gaseous [PbCl2]2 was studied in PBE0-D3(BJ), where its shortest Pb-Cl distance (centre to ligand) equals 2.469 Å, its longest Pb-Cl distance (centre to ligand) equals 2.728 Å, its intrinsic atomic orbital charge on the central Pb equals 0.83 e, its Bader charge on the central Pb equals 1.23 e and its distance between the two central atoms equals 3.712 Å.